Simulation summary

Task: estimate the PET-OMat-S (machine-learned potential) result for CdSiP2 chalcopyrite.
Answer: average volume per atom 21.7 Å³/atom